DFT results

## monoclinic ZrO2 (P2_1/c, No. 14), Tc replacing Zr, charge 0, spin 3/2, about C1 symmetry, nucleus: O with 1 Tc at 1.94 Å and 2 Zr at 2.07 to 2.18 Å, 1.94 Å from the atom with the most spin
r²SCAN on HSE06 geometries results
electric quadrupole interaction constant eQV_zz/h of O-17: -2.98 MHz
Voronoi spin population of the atom: 0.123 electrons

## ligand-exchange pathway from GeH(CH3)3 + Al(CH3)3 to Ge(CH3)4 + AlH(CH3)2 in the gas phase
ωB97X-D3(BJ) results
distance between the newly bonded Ge and C atoms in the first product: 1.95 Å
Mayer bond order of the first product's new germanium–carbon bond: 1.05
q_Hirshfeld(Ge) in product 1: 0.40 e
length of the newly formed Al–H bond in the second product: 1.59 Å
Mayer's bond order for the new aluminum-hydrogen bond in the second-listed product: 0.94
Al Hirshfeld charge (product 2): 0.55 e

## non-crystalline Ga-Zn oxide of metal composition Ga:Zn = 1:5, O atom (bonded to 1 Ga and 2 Zn; 1.67 Å from the defect) at interstitial H (charge +1; as a hydroxyl; nearest metals Zn at 2.5 Å, Ga at 2.5 Å, Zn at 2.5 Å, Zn at 2.6 Å and Zn at 2.7 Å)
LAK on r²SCAN geometries results
remark: such values missed their lab check; a learned potential made the glass
¹⁷O quadrupolar coupling constant C_Q: 4.09 MHz

## 4H-SiC, vanadium replacing Si paired with F at an interstitial site, 4H polytype, charge +1, spin 1/2, on the quasi-cubic site of Si, about C1 symmetry, nucleus: F with 1 C at 1.44 Å and 1 V at 1.85 Å, part of the defect, 1.85 Å from the atom with the most spin
HSE results
remark: in a test radical the isotropic part was over 25% off the all-electron value
Fermi contact hyperfine constant for ¹⁹F: 3.03 MHz
anisotropic hf coupling A_aniso of ¹⁹F (A∥ = A_iso + 2A_aniso): 12.9 MHz

## reaction Hf(CH3O)(MeCp)2(NH)* → Hf(CH3O)(MeCp)2* + NH* on Hf/N-terminated HfN(100)
rev-vdW-DF2 results
Hf-N separation at the saddle point for the dissociating bond: 3.08 Å
absolute value of the transition-state imaginary frequency, frozen slab: 172 cm^-1
Bader charge on the adsorbate in the transition state (net): -1.78 e
ZPVE correction to the forward barrier height: -0.07 eV

## MgO (Fm-3m), Hf on Mg's site, charge 0, spin 1, about C2h symmetry, nucleus: O with 5 Mg at 2.03 to 2.18 Å and 1 Hf at 2.21 Å, 2.21 Å from the atom with the most spin, mean of 2 alike
PBEsol on HSE06 geometries results
remark: another electronic state than HSE06's; not a gapped ground state in this method
isotropic ¹⁷O HFCC: -19.5 MHz
anisotropic ¹⁷O hyperfine coupling constant b (A∥ = a + 2b): -0.82 MHz
electric quadrupole interaction constant eQV_zz/h of O-17: 0.16 MHz
Voronoi spin population of the atom: 0.065 electrons

## zinc-blende GaAs (F-43m), vanadium (V, which isn't a vacancy) on Ga's site, charge -1, spin 3/2, about C3v symmetry, nucleus: As with 4 Ga at 2.44 to 2.45 Å, 6.31 Å from the atom with the most spin, mean of 3 alike
HSE results
Voronoi spin population of the atom: 0.009 electrons
integrated s spin density inside the atomic PAW sphere: 0.002 electrons
p-orbital spin population in the atom's PAW sphere: 0.004 electrons

## bare alpha-Al2O3 (1-102), surface O atom (bonded to H and 3 Al; donating an H bond to S; 0.1 Å above the adsorbate-free surface's top heavy atom) beside reacted H2S (split into SH (on Al) and H (on O)), coverage 0.82 per nm²
PBEsol ΔSCF on r²SCAN+rVV10 geometries results
remark: its lab check passed, but had no case like this; other products may be lower
O 1s BE (vs. E_vac of the adsorbate-free surface, one-point calibration to experiment): 537.49 eV
EB(O 1s) − EB(substrate O 1s): 1.37 eV

## OH-terminated amorphous InGaZnO4 (6.9 OH nm⁻²), surface O atom (bonded to H and Ga, and to Hf of the adsorbate; donating an H bond to O; 1.4 Å below the adsorbate-free surface's top heavy atom) beside the adsorbed product of the step O-Hf(NMe2)3* + H2O → O-Hf(NMe2)2(OH)* + HNMe2 (earlier: Hf(NMe2)4 binds at O-H and loses NMe2 as HNMe2), coverage 0.86 per nm²
r²SCAN on r²SCAN+rVV10 geometries results
remark: one small patch, and a learned potential made the glass; the surface is metastable, as it has a lower form; the product may have lower forms
ground-state q_Bader(O): -1.37 e
Bader charge of O with the core hole (hole charge included): -0.90 e

## MgZnSe2 (P-4m2, No. 115), Ag replacing Mg, an ordered alloy
HSE results
remark: a lower state may be missing; a further charge may be stable
maximum stable charge state, q_max: 1 e
lowest stable net charge: -1 e

## zinc-blende GaP (F-43m, No. 216), Li at an interstitial site
DD-RSH-CAM results
remark: a lower state may be missing; this method missed its lab check
maximum stable charge state, q_max: 1 e
lowest stable net charge: 0.00 e

## short-circuited TaN(111)/HfO2(001)/TaN(111) capacitor with a polar Pca2_1 film and Ta-terminated electrodes, 8 cation planes thick, rock-salt TaN strained to fit the film, abrupt single-domain model, polarization counted from cubic fluorite
PBEsol on r²SCAN+rVV10 geometries results
remark: the same calculation in r2SCAN+rVV10 missed its lab check; an electrode reconstructed; includes any change in the interface's bonding
switching-induced shift of the electron injection barrier (P away from minus toward the electrode): -0.79 eV